DFT results

LaAgSi (lanthanum silver silicide) in I4_1md, ε_biax = +2.4% in the (001) plane by r²SCAN -> density of electronic states g(E) within roughly 0.2 eV on either side of the Fermi level 0.670 states/eV per atom, strain energy 9.783 meV per atom, mean biaxial stress (tension positive) 2.666 GPa
CuPtF6 in R-3, +2% uniaxial strain along [0001], other dimensions held by r²SCAN -> density of electronic states g(E) within roughly 0.2 eV on either side of the Fermi level 0.641 states/eV per atom, spin polarization P close to the Fermi level -100 %, highest spin magnetic moment among all atomic sites 0.794 μB, strain energy 1.410 meV per atom, σ (uniaxial, tension positive) 1.953 GPa
intermetallic RhZr in Pm-3m by SOGGA11 -> density of electronic states g(E) within roughly 0.2 eV on either side of the Fermi level 0.961 states/eV per atom, average vF 5.373 10⁵ m/s
TiNb3 in P4/mmm by SG4 -> density of electronic states g(E) within roughly 0.2 eV on either side of the Fermi level 1.639 states/eV per atom, average vF 4.047 10⁵ m/s, polycrystalline shear modulus in the Voigt-Reuss-Hill approximation 35.73 GPa, Young's modulus (Voigt–Reuss–Hill average) 99.96 GPa, elastic stiffness constant C11 209.9 GPa, elastic stiffness constant C12 150.9 GPa [experiment: Ti0.25Nb0.75 (alloy, Im-3m): Young's modulus 104 GPa (298 K, dynamic impact)]
intermetallic MgYZn2Pb in I-4m2 by r2SCAN+SOC -> density of electronic states g(E) within roughly 0.2 eV on either side of the Fermi level 0.232 states/eV per atom
intermetallic AgIn in Amm2 by HSE (remark: doubtful) -> density of electronic states g(E) within roughly 0.2 eV on either side of the Fermi level 0.264 states/eV per atom
intermetallic Sc2AgGa3 in P3m1, cell parameters taken from Sc2CuGa3 by r²SCAN -> density of electronic states g(E) within roughly 0.2 eV on either side of the Fermi level 0.249 states/eV per atom
PtAg3 in Pm-3m by AM05 -> density of electronic states g(E) within roughly 0.2 eV on either side of the Fermi level 0.341 states/eV per atom, average vF 8.435 10⁵ m/s
BiInOTe in Cmme, at a pressure of 1.5 GPa by DFT-LDA -> density of electronic states g(E) within roughly 0.2 eV on either side of the Fermi level 0.444 states/eV per atom
ZrRuCoSi2 (zirconium ruthenium cobalt silicide) in I-4m2 by r2SCAN-L -> density of electronic states g(E) within roughly 0.2 eV on either side of the Fermi level 0.482 states/eV per atom
intermetallic MgPt2In in P4/mmm, cell parameters taken from MgNi2In by r2SCAN+SOC -> density of electronic states g(E) within roughly 0.2 eV on either side of the Fermi level 0.373 states/eV per atom, average vF 7.720 10⁵ m/s
NbHf2Se2Te4 in P3m1, uniaxially strained by +1.5% along [11-20], zero transverse strain by r2SCAN+D3(BJ) -> density of electronic states g(E) within roughly 0.2 eV on either side of the Fermi level 0.372 states/eV per atom, strain energy 1.640 meV per atom, σ (uniaxial, tension positive) 1.332 GPa
L12 Pd3Ti in Pm-3m, -1.5% [111] uniaxial strain by OFR2 (remark: doubtful: the average over energy may be far from the value at the Fermi level itself, and can even change the other way) -> density of electronic states g(E) within roughly 0.2 eV on either side of the Fermi level 0.481 states/eV per atom, average vF 2.266 10⁵ m/s
Hf3Te2 in I4/mmm, -0.75% biaxial strain in the (001) plane by rVV10 -> density of electronic states g(E) within roughly 0.2 eV on either side of the Fermi level 0.545 states/eV per atom, strain energy 1.901 meV per atom, mean biaxial stress (tension positive) -1.552 GPa
La2AuSi3 in P-6m2 by GGA-PBEsol -> density of electronic states g(E) within roughly 0.2 eV on either side of the Fermi level 0.625 states/eV per atom, polycrystalline shear modulus in the Voigt-Reuss-Hill approximation 41.73 GPa, Young's modulus (Voigt–Reuss–Hill average) 109.0 GPa, elastic stiffness constant C11 147.8 GPa, elastic stiffness constant C12 91.52 GPa, elastic stiffness constant C13 61.85 GPa
intermetallic Ti2RuAl5 in Cmmm by HSE -> density of electronic states g(E) within roughly 0.2 eV on either side of the Fermi level 0.493 states/eV per atom